DFT results

* NaLaPb2O6 (space group P4/mmm, no. 123): MACE-MPA-0 (machine-learned potential) lowest optical phonon at the zone centre (negative if imaginary) -124.0 cm⁻¹